Simulation summary

LAK on r2SCAN geometries predicts that Ga-doped 3C-SiC (F-43m, 7.6×10²⁰ cm⁻³, 1.56% of C sites substituted) (regularly spaced neutral dopants, constrained to the pristine r2SCAN cell, no SO coupling) (remark: not checked against measurements) has a calculated mean energy of the minority-spin Ga p level in the gap (above the valence band edge) of 1.26 eV, a calculated bottom of the minority-spin Ga p level in the gap (above the valence band edge) of 0.92 eV, a calculated top of the minority-spin Ga p level in the gap (above the valence band edge) of 1.51 eV, a filling of the minority-spin Ga p level in the gap of 67 % and a share on Ga of the minority-spin Ga p level in the gap of 30 %.